{"formula": "interstitial O2 in a-InGaZnO4", "case": "charge -2, as a peroxide ion, with O bonded to Ga at 2.15 Å, In at 2.24 Å, In at 2.49 Å, and O bonded to Ga at 1.97 Å, Zn at 2.07 Å", "xc": "r2SCAN", "remark": "a learned potential made the glass", "oxygen–oxygen bond length [Å]": 1.447, "highest harmonic LVM wavenumber of the defect in a rigid host [cm⁻¹]": 954, "average partial charge of that oxygen from Bader analysis [e]": -0.72}
{"formula": "interstitial O2 molecule in amorphous In-Ga-Zn oxide (In:Ga:Zn = 5:1:3)", "case": "charge 0, as a triplet O2 molecule, with O bonded to Zn at 2.47 Å, In at 2.64 Å, and O bonded to Zn at 2.40 Å", "xc": "r2SCAN", "remark": "a learned potential made the glass", "oxygen–oxygen bond length [Å]": 1.227, "highest harmonic LVM wavenumber of the defect in a rigid host [cm⁻¹]": 1387, "average partial charge of that oxygen from Bader analysis [e]": -0.14}
{"formula": "peroxy linkage formed by self-trapped holes (charge state +2) in an amorphous oxide of In and Zn in the atomic ratio 2:1", "case": "charge +2, as a peroxide ion, with O bonded to Zn at 1.92 Å, Zn at 2.01 Å, Zn at 2.43 Å, and O bonded to Zn at 2.01 Å, In at 2.18 Å", "xc": "r2SCAN", "remark": "a learned potential made the glass; the holes would rather be in the valence band", "oxygen–oxygen bond length [Å]": 1.487, "highest harmonic LVM wavenumber of the defect in a rigid host [cm⁻¹]": 871, "average partial charge of that oxygen from Bader analysis [e]": -0.70}
{"formula": "interstitial O2 molecule in a-InZnO with In:Zn = 1:3", "case": "charge -2, as a peroxide ion, with O bonded to Zn at 2.02 Å, Zn at 2.08 Å, Zn at 2.20 Å, and O bonded to Zn at 2.02 Å, Zn at 2.03 Å", "xc": "r2SCAN", "remark": "a learned potential made the glass", "oxygen–oxygen bond length [Å]": 1.483, "highest harmonic LVM wavenumber of the defect in a rigid host [cm⁻¹]": 855, "average partial charge of that oxygen from Bader analysis [e]": -0.71}
{"formula": "O interstitial in 1:3:6 (In:Ga:Zn) amorphous In-Ga-Zn oxide", "case": "charge 0, as a peroxide ion, with O bonded to Zn at 1.97 Å, In at 2.19 Å, and O bonded to Ga at 1.86 Å, Zn at 2.13 Å, Zn at 2.23 Å", "xc": "r2SCAN", "remark": "a learned potential made the glass", "oxygen–oxygen bond length [Å]": 1.495, "highest harmonic LVM wavenumber of the defect in a rigid host [cm⁻¹]": 837, "average partial charge of that oxygen from Bader analysis [e]": -0.71}
{"formula": "peroxy linkage formed by self-trapped holes (charge state +2) in an amorphous oxide of In and Ga in the atomic ratio 1:2", "case": "charge +2, as a peroxide ion, with O bonded to Ga at 1.95 Å, Ga at 2.02 Å, and O bonded to Ga at 1.89 Å, Ga at 1.94 Å", "xc": "r2SCAN", "remark": "a learned potential made the glass", "oxygen–oxygen bond length [Å]": 1.459, "highest harmonic LVM wavenumber of the defect in a rigid host [cm⁻¹]": 908, "average partial charge of that oxygen from Bader analysis [e]": -0.71}
{"formula": "self-trapped-hole peroxide state (q = +2) in a-In-Ga-Zn-O with In:Ga:Zn = 3:2:1", "case": "charge +2, as a peroxide ion, with O bonded to Zn at 2.04 Å, In at 2.23 Å, and O bonded to Ga at 1.92 Å, Zn at 2.07 Å, Zn at 2.44 Å", "xc": "r2SCAN", "remark": "a learned potential made the glass", "oxygen–oxygen bond length [Å]": 1.483, "highest harmonic LVM wavenumber of the defect in a rigid host [cm⁻¹]": 877, "average partial charge of that oxygen from Bader analysis [e]": -0.71}
{"formula": "O interstitial in 1:1:2 (In:Ga:Zn) amorphous In-Ga-Zn oxide", "case": "charge 0, as a peroxide ion, with O bonded to Ga at 1.94 Å, Zn at 1.98 Å, Zn at 2.24 Å, and O bonded to Zn at 2.09 Å, Zn at 2.22 Å", "xc": "r2SCAN", "remark": "a learned potential made the glass", "oxygen–oxygen bond length [Å]": 1.512, "highest harmonic LVM wavenumber of the defect in a rigid host [cm⁻¹]": 824, "average partial charge of that oxygen from Bader analysis [e]": -0.73}